DFT results

When InGaZnO4 (R3m) with W on 25% of the Zn sites (3.1×10²¹ cm⁻³) (crystal with Ga and Zn in separate layers, periodic array of neutral dopants, at the undoped r2SCAN lattice, site symmetry m, no spin-orbit coupling) is calculated with HSE06 on r2SCAN geometries (remark: not checked against measurements; another form is close in energy, and other methods may prefer it; the valence band edge is ill-defined), the mean energy of the lowest majority-spin W d level in the conduction band (above the valence band edge) is 2.57 eV, the bottom of the lowest majority-spin W d level in the conduction band (above the valence band edge) is 2.24 eV, the top of the lowest majority-spin W d level in the conduction band (above the valence band edge) is 2.74 eV, the filling of the lowest majority-spin W d level in the conduction band is 100 % and the share on W of the lowest majority-spin W d level in the conduction band is 75 %. When InGaZnO4 (R3m) containing 1.4×10²¹ cm⁻³ of W_Ga defects (11.1% of Ga sites) (crystal with separate Ga and Zn layers, neutral dopants in a periodic supercell, undoped r2SCAN lattice parameters, C_s site symmetry, without SOC) is calculated with TASK on r2SCAN geometries (remark: not checked against measurements; another form is close in energy, and other methods may prefer it), the mean energy of the lowest majority-spin W d level in the conduction band (above the valence band edge) is 3.98 eV, the bottom of the lowest majority-spin W d level in the conduction band (above the valence band edge) is 3.93 eV, the top of the lowest majority-spin W d level in the conduction band (above the valence band edge) is 3.99 eV, the filling of the lowest majority-spin W d level in the conduction band is 0.0 % and the share on W of the lowest majority-spin W d level in the conduction band is 60 %.